Relaxed structures from a DFT study of interstitial Ni at the In core of the 90° Shockley partial in InP (F-43m)

They can include metastable forms and reference structures, such as a clean host or a free molecule. Learned potentials proposed many of the starting structures, and made any amorphous part.

The defect in the dipole's cell (In288NiP288), relaxed in r2SCAN:
577
Lattice="20.4103 -20.5032 0.021 22.9027 20.5032 -0.0398 0 0 16.707" pbc="T T T"
In 23.613 -16.654 0.017
P 23.513 -14.095 0.01
P 11.418 -10.666 0.021
In 21.091 -9.819 0.004
P 28.303 -7.275 0.003
In 8.945 -6.371 0.013
In 23.546 -6.398 0
In 30.7 -6.433 0.025
P 30.778 -3.866 0.009
P 37.688 -3.925 0
P 8.841 -3.818 0.014
In 3.96 -2.976 0.005
In 1.097 0.432 0.004
In 8.154 0.409 0.025
In 14.339 0.711 0
P 36.876 2.939 -0.007
P 22.075 2.992 -0.012
P 15.046 3.175 -0.007
In 17.417 3.934 0.004
In 24.491 3.866 -0.014
P 24.603 6.421 -0.006
P 31.885 6.362 0.039
P 17.464 6.474 0.009
In 12.659 7.258 -0.012
In 19.852 7.301 -0.002
In 27.021 7.267 0
In 34.308 7.254 -0.007
P 12.648 9.8 -0.004
P 19.851 9.85 0.005
P 27.053 9.827 -0.006
In 15.043 10.633 0.037
In 22.245 10.703 -0.008
In 29.472 10.684 0.007
P 29.435 13.245 -0.015
P 22.185 13.26 -0.015
In 17.389 14.031 -0.002
In 24.589 14.11 -0.021
In 19.634 17.497 -0.031
P 3.518 -0.44 0.069
In 31.866 3.783 0.113
P 15.003 13.182 0.091
In 33.179 -3.087 0.289
P 33.926 -0.615 0.901
P 35.998 -0.625 1.742
In 11.872 0.598 1.675
P 12.765 -3.742 1.942
In 12.678 -6.315 2.032
In 15.269 -2.879 2.036
P 30.046 -0.498 2.006
P 15.749 -0.356 1.967
P 22.94 -0.427 2.049
In 25.382 0.444 1.988
In 40.84 0.452 2.04
In 6.765 3.899 2.042
In 9.074 7.274 2.042
In 23.221 17.515 2.049
P 22.832 20.06 2.047
P 17.622 -17.503 2.09
In 20.033 -16.643 2.098
P 19.914 -14.089 2.095
P 27.088 -14.058 2.077
In 15.032 -13.264 2.098
In 22.322 -13.238 2.097
P 15.038 -10.685 2.091
P 22.287 -10.681 2.09
P 29.451 -10.684 2.086
In 31.857 -9.894 2.095
In 10.216 -9.763 2.115
In 17.464 -9.817 2.093
In 24.688 -9.822 2.094
P 31.842 -7.356 2.097
P 24.72 -7.266 2.087
P 10.23 -7.178 2.1
P 17.517 -7.25 2.091
In 19.945 -6.399 2.088
In 27.121 -6.428 2.087
P 27.225 -3.868 2.075
P 5.216 -3.813 2.107
P 20.096 -3.839 2.086
In 36.509 -3.137 2.103
In 22.52 -2.967 2.075
In 29.619 -3.04 2.094
In 7.64 -2.911 2.135
In 4.768 0.435 2.133
In 18.171 0.434 2.054
P 4.397 2.983 2.076
P 18.516 2.985 2.087
P 25.712 2.991 2.061
P 11.419 3.089 2.118
In 35.544 3.724 2.08
In 28.164 3.825 2.072
In 20.907 3.855 2.084
In 13.802 3.952 2.055
P 35.509 6.32 2.069
P 21.012 6.414 2.088
P 28.245 6.393 2.082
P 13.844 6.487 2.096
In 30.678 7.241 2.132
In 16.25 7.272 2.096
In 23.41 7.282 2.086
P 16.247 9.818 2.12
P 23.44 9.843 2.084
P 30.707 9.822 2.096
In 18.638 10.669 2.095
In 25.849 10.701 2.082
P 18.584 13.221 2.096
P 25.811 13.262 2.072
In 20.97 14.09 2.077
In 28.226 14.13 2.076
P 20.833 16.646 2.058
In 34.222 -6.536 2.225
P 7.219 -0.374 2.249
P 33.033 2.885 2.251
P 34.161 -3.998 2.411
In 32.347 0.417 2.651
P 12.361 -0.462 3.924
In 28.824 0.428 4.037
In 37.078 0.43 3.992
In 11.631 -2.928 4.089
P 26.441 -0.444 4.126
P 39.556 -0.434 4.056
P 14.934 2.996 4.134
P 36.848 2.973 4.15
In 39.288 3.842 4.131
P 24.432 16.651 4.142
In 19.633 17.53 4.134
P 21.228 -17.513 4.184
In 23.631 -16.657 4.189
P 16.279 -14.103 4.179
P 23.509 -14.103 4.186
In 25.906 -13.251 4.184
In 18.699 -13.241 4.181
P 11.423 -10.679 4.194
P 18.678 -10.681 4.176
P 25.855 -10.699 4.182
In 28.253 -9.877 4.18
In 13.839 -9.771 4.173
In 21.093 -9.828 4.179
P 21.14 -7.269 4.172
P 28.248 -7.334 4.18
P 13.866 -7.189 4.152
In 30.658 -6.592 4.192
In 23.546 -6.403 4.173
In 16.309 -6.346 4.167
In 9.028 -6.242 4.191
P 30.637 -4.068 4.168
P 37.699 -3.899 4.205
P 16.425 -3.777 4.16
P 23.684 -3.847 4.163
P 9.055 -3.635 4.196
In 3.932 -2.986 4.184
In 18.896 -2.955 4.166
In 26.09 -2.992 4.162
P 3.525 -0.444 4.175
P 19.312 -0.417 4.176
In 1.124 0.438 4.152
In 14.755 0.431 4.161
In 21.756 0.439 4.15
P 29.358 2.947 4.182
P 22.092 2.988 4.164
P 7.873 3.121 4.164
In 17.326 3.844 4.163
In 24.508 3.856 4.153
In 10.253 3.987 4.194
P 17.414 6.401 4.183
P 24.62 6.42 4.165
P 31.881 6.352 4.243
P 10.252 6.518 4.157
In 34.311 7.238 4.164
In 12.657 7.302 4.181
In 19.809 7.256 4.173
In 27.038 7.282 4.166
P 12.642 9.84 4.182
P 19.83 9.812 4.178
P 27.081 9.851 4.165
In 15.051 10.621 4.216
In 22.225 10.681 4.171
In 29.503 10.733 4.175
P 22.173 13.238 4.164
P 29.506 13.315 4.158
In 17.392 14.048 4.19
In 24.574 14.096 4.157
In 31.85 3.774 4.333
P 15.025 13.16 4.268
In 8.353 0.602 4.364
In 32.922 -3.123 4.49
P 32.247 -0.634 5.128
In 10.829 0.595 5.65
P 30.168 -0.632 5.949
P 36.116 -0.5 6.137
In 40.809 0.436 6.146
P 17.526 -7.241 6.244
P 20.101 -3.84 6.243
In 29.578 -3.126 6.24
P 22.931 -0.432 6.239
In 25.344 0.458 6.236
P 11.434 3.032 6.221
In 20.899 3.845 6.247
In 13.821 3.867 6.235
In 28.131 3.855 6.243
P 13.836 6.422 6.247
P 25.801 13.245 6.243
In 20.969 14.096 6.249
In 28.215 14.107 6.24
P 20.828 16.655 6.226
In 23.216 17.525 6.227
P 22.836 20.075 6.191
P 17.6 -17.514 6.263
In 20.019 -16.656 6.27
P 19.904 -14.098 6.273
P 27.082 -14.063 6.292
In 15.075 -13.224 6.268
In 22.316 -13.248 6.276
P 15.058 -10.66 6.254
P 22.279 -10.69 6.271
P 29.448 -10.671 6.282
In 31.854 -9.874 6.298
In 10.219 -9.768 6.28
In 17.48 -9.803 6.26
In 24.68 -9.831 6.269
P 24.706 -7.277 6.266
P 31.842 -7.334 6.304
P 10.232 -7.182 6.276
In 27.111 -6.46 6.275
In 19.952 -6.396 6.255
In 12.674 -6.308 6.262
P 27.188 -3.904 6.264
P 5.197 -3.842 6.262
P 12.745 -3.724 6.27
In 22.525 -2.972 6.251
In 36.501 -3.047 6.277
In 7.607 -2.916 6.264
In 15.253 -2.911 6.283
P 6.989 -0.427 6.298
In 4.618 0.427 6.293
In 18.138 0.437 6.289
P 4.377 2.985 6.268
P 18.495 2.984 6.254
P 25.693 3.001 6.251
In 35.636 3.846 6.279
In 6.749 3.891 6.279
P 21.005 6.406 6.259
P 28.236 6.415 6.262
P 35.558 6.406 6.254
In 16.233 7.25 6.274
In 9.063 7.289 6.262
In 23.408 7.27 6.252
In 30.666 7.267 6.307
P 16.241 9.799 6.301
P 23.435 9.83 6.256
P 30.703 9.84 6.27
In 18.634 10.651 6.267
In 25.846 10.685 6.252
P 18.59 13.203 6.267
In 34.233 -6.527 6.371
P 15.684 -0.376 6.375
P 33.218 2.942 6.432
P 34.185 -3.983 6.487
In 33.837 0.465 6.823
P 10.548 -0.46 8
In 29.12 0.436 8.189
In 37.352 0.406 8.17
In 13.847 -9.808 8.348
P 13.901 -7.242 8.319
In 16.336 -6.389 8.343
P 16.482 -3.835 8.335
P 23.69 -3.835 8.344
In 18.928 -2.982 8.341
In 26.098 -2.962 8.342
In 11.266 -2.922 8.258
P 39.737 -0.452 8.28
P 19.368 -0.449 8.331
P 26.633 -0.433 8.252
In 21.769 0.444 8.322
P 36.876 2.939 8.347
P 7.936 2.984 8.342
P 22.081 2.992 8.339
P 29.392 2.976 8.311
P 15.016 3.118 8.336
In 10.301 3.886 8.325
In 17.391 3.909 8.347
In 24.496 3.866 8.338
In 39.291 3.856 8.326
P 10.26 6.433 8.332
P 24.604 6.422 8.346
In 12.659 7.25 8.337
In 19.838 7.287 8.35
In 34.308 7.252 8.346
P 12.647 9.792 8.347
P 27.054 9.828 8.347
In 22.238 10.696 8.345
P 29.437 13.246 8.337
P 22.18 13.253 8.339
In 24.584 14.106 8.332
P 24.448 16.662 8.314
In 19.633 17.496 8.322
P 21.216 -17.517 8.362
In 23.615 -16.655 8.374
P 16.281 -14.089 8.363
P 23.514 -14.096 8.368
In 18.701 -13.231 8.362
In 25.9 -13.202 8.367
P 11.418 -10.669 8.375
P 18.674 -10.669 8.355
P 25.874 -10.654 8.362
In 21.09 -9.818 8.357
In 28.283 -9.836 8.378
P 21.134 -7.257 8.352
P 28.303 -7.277 8.368
In 8.948 -6.374 8.367
In 23.544 -6.397 8.354
In 30.698 -6.431 8.381
P 30.776 -3.864 8.364
P 37.687 -3.928 8.353
P 8.845 -3.82 8.362
In 3.957 -2.98 8.358
P 3.513 -0.443 8.406
In 1.093 0.431 8.351
In 8.172 0.411 8.376
P 31.884 6.36 8.392
P 17.447 6.451 8.36
In 27.023 7.267 8.353
P 19.843 9.838 8.358
In 15.041 10.627 8.389
In 29.473 10.684 8.36
P 15.003 13.177 8.444
In 17.388 14.027 8.351
In 14.565 0.603 8.492
In 31.866 3.782 8.466
In 33.178 -3.087 8.643
P 33.925 -0.615 9.255
In 12.075 0.576 9.728
P 35.997 -0.627 10.096
P 12.759 -3.75 10.264
In 25.387 0.446 10.341
P 17.621 -17.504 10.444
P 19.911 -14.088 10.448
P 27.093 -14.064 10.44
P 15.038 -10.687 10.447
P 22.284 -10.68 10.444
In 31.855 -9.9 10.447
In 17.464 -9.818 10.447
P 31.84 -7.362 10.449
P 17.516 -7.252 10.447
P 24.717 -7.264 10.442
In 19.942 -6.399 10.443
In 27.118 -6.425 10.446
In 12.676 -6.32 10.372
P 27.223 -3.865 10.43
P 20.095 -3.839 10.444
In 22.52 -2.965 10.43
In 29.617 -3.039 10.449
In 15.276 -2.914 10.401
P 30.043 -0.497 10.359
P 15.898 -0.423 10.438
P 22.948 -0.425 10.404
In 18.274 0.431 10.443
In 40.839 0.451 10.392
P 4.397 2.981 10.436
P 11.452 2.997 10.394
P 18.522 2.987 10.43
P 25.713 2.993 10.414
In 35.543 3.723 10.434
In 28.165 3.826 10.425
In 6.766 3.896 10.409
In 13.803 3.938 10.408
In 20.912 3.858 10.432
P 35.508 6.319 10.423
P 21.012 6.415 10.438
P 28.246 6.393 10.435
P 13.845 6.474 10.441
In 9.095 7.228 10.445
In 23.411 7.283 10.437
P 23.439 9.842 10.435
P 30.706 9.821 10.449
In 18.636 10.665 10.449
In 25.848 10.698 10.435
P 18.582 13.217 10.449
P 25.808 13.259 10.425
In 20.968 14.088 10.43
In 28.223 14.123 10.429
P 20.832 16.644 10.411
In 23.219 17.513 10.403
P 22.83 20.059 10.397
In 20.032 -16.642 10.451
In 15.031 -13.265 10.453
In 22.319 -13.237 10.451
P 29.458 -10.721 10.457
In 10.215 -9.766 10.468
In 24.684 -9.82 10.451
P 10.23 -7.182 10.453
P 5.211 -3.821 10.459
In 36.508 -3.14 10.456
In 7.637 -2.933 10.489
In 4.746 0.43 10.472
In 30.678 7.24 10.485
In 16.249 7.265 10.451
P 16.245 9.811 10.472
In 34.22 -6.54 10.578
P 7.188 -0.399 10.565
P 33.032 2.885 10.604
P 34.16 -4.001 10.763
In 32.345 0.417 11.004
P 12.359 -0.484 12.074
In 37.078 0.429 12.346
In 11.654 -2.927 12.425
P 39.557 -0.435 12.41
In 28.825 0.429 12.393
P 21.225 -17.514 12.537
In 23.626 -16.656 12.545
P 16.277 -14.103 12.535
P 23.507 -14.103 12.54
In 25.905 -13.253 12.541
In 18.697 -13.241 12.535
P 11.422 -10.679 12.548
P 18.675 -10.681 12.531
P 25.855 -10.701 12.536
In 28.257 -9.886 12.536
In 13.836 -9.767 12.526
In 21.089 -9.827 12.533
P 21.137 -7.268 12.526
P 28.248 -7.341 12.533
P 13.861 -7.184 12.503
In 30.657 -6.595 12.544
In 16.309 -6.355 12.529
In 23.542 -6.4 12.527
In 9.028 -6.242 12.544
P 30.637 -4.071 12.52
P 16.426 -3.792 12.532
P 23.682 -3.844 12.518
P 9.063 -3.636 12.545
In 3.932 -2.991 12.539
In 18.894 -2.956 12.524
In 26.087 -2.986 12.516
P 3.519 -0.448 12.524
P 26.44 -0.439 12.483
In 1.119 0.437 12.503
In 14.711 0.421 12.523
In 21.79 0.441 12.521
P 29.358 2.948 12.537
P 14.946 2.994 12.481
P 22.095 2.992 12.516
P 36.847 2.972 12.503
P 7.892 3.111 12.527
In 17.334 3.838 12.511
In 39.287 3.841 12.485
In 24.51 3.859 12.507
P 10.292 6.369 12.527
P 17.42 6.399 12.535
P 24.622 6.422 12.518
In 34.311 7.238 12.518
In 12.652 7.289 12.524
In 19.813 7.256 12.526
In 27.039 7.283 12.52
P 12.636 9.828 12.53
P 19.832 9.812 12.532
P 27.082 9.851 12.518
In 22.226 10.681 12.524
In 29.503 10.733 12.529
P 22.173 13.238 12.517
P 29.506 13.314 12.512
In 17.389 14.046 12.542
In 24.574 14.095 12.511
P 24.431 16.65 12.495
In 19.632 17.529 12.487
P 37.698 -3.901 12.558
P 19.361 -0.426 12.571
In 10.344 3.789 12.569
P 31.881 6.353 12.597
In 15.047 10.614 12.567
P 15.022 13.155 12.619
In 8.232 0.583 12.692
In 31.85 3.774 12.687
In 32.922 -3.125 12.843
P 32.248 -0.635 13.481
In 10.748 0.426 13.775
P 30.169 -0.632 14.303
P 36.116 -0.5 14.491
In 40.811 0.436 14.501
P 22.84 20.077 14.548
P 17.598 -17.515 14.617
In 20.017 -16.657 14.623
P 19.902 -14.099 14.626
P 27.09 -14.067 14.641
In 15.073 -13.22 14.623
In 22.311 -13.248 14.628
P 15.055 -10.655 14.609
P 22.276 -10.689 14.623
P 29.457 -10.707 14.623
In 31.853 -9.882 14.648
In 10.219 -9.764 14.634
In 17.479 -9.805 14.617
In 24.676 -9.83 14.619
P 24.705 -7.276 14.617
P 10.232 -7.178 14.63
P 17.526 -7.245 14.605
In 27.109 -6.456 14.622
In 19.951 -6.398 14.612
In 12.672 -6.294 14.614
P 27.188 -3.901 14.615
P 5.2 -3.842 14.615
P 20.101 -3.843 14.601
P 12.736 -3.711 14.63
In 29.579 -3.127 14.593
In 22.524 -2.972 14.608
In 36.501 -3.048 14.63
In 7.618 -2.925 14.616
In 15.241 -2.894 14.641
P 22.943 -0.433 14.614
In 4.594 0.427 14.649
In 18.117 0.442 14.643
In 25.351 0.461 14.6
P 4.379 2.986 14.62
P 18.496 2.988 14.61
P 25.693 3.004 14.607
In 20.899 3.846 14.6
In 35.636 3.847 14.633
In 6.754 3.888 14.637
In 28.13 3.857 14.598
In 13.905 3.961 14.585
P 21.008 6.408 14.612
P 28.235 6.416 14.617
P 35.558 6.406 14.608
P 13.866 6.494 14.599
In 9.09 7.243 14.595
In 16.265 7.283 14.627
In 23.41 7.271 14.605
P 23.437 9.831 14.61
P 30.703 9.841 14.624
In 18.647 10.667 14.62
In 25.847 10.685 14.606
P 18.596 13.215 14.621
P 25.801 13.245 14.597
In 20.974 14.103 14.602
In 28.215 14.108 14.594
P 20.83 16.661 14.579
In 23.219 17.528 14.581
P 31.841 -7.34 14.656
In 34.232 -6.53 14.723
P 6.959 -0.44 14.665
P 15.66 -0.359 14.73
P 11.61 2.931 14.665
In 30.666 7.268 14.661
P 16.255 9.826 14.654
P 34.185 -3.986 14.84
P 33.217 2.942 14.785
In 33.838 0.465 15.175
Ni 11.852 1.127 15.891
P 10.515 -0.505 16.415
In 29.124 0.436 16.545
In 37.354 0.407 16.523
P 39.739 -0.45 16.634
P 26.638 -0.434 16.612
P 21.215 -17.516 16.715
P 16.281 -14.089 16.716
In 18.701 -13.232 16.716
In 25.899 -13.202 16.71
P 18.675 -10.671 16.71
P 25.874 -10.653 16.709
In 13.845 -9.799 16.704
In 28.283 -9.832 16.705
P 21.136 -7.259 16.706
P 13.896 -7.23 16.676
In 16.332 -6.381 16.699
P 16.476 -3.827 16.69
P 23.692 -3.837 16.698
In 18.923 -2.978 16.694
In 26.099 -2.963 16.696
In 11.273 -2.931 16.655
P 19.343 -0.444 16.689
In 21.75 0.445 16.682
P 7.949 2.981 16.689
P 29.392 2.977 16.665
In 10.333 3.848 16.67
In 39.291 3.856 16.679
P 10.271 6.412 16.68
P 24.451 16.666 16.668
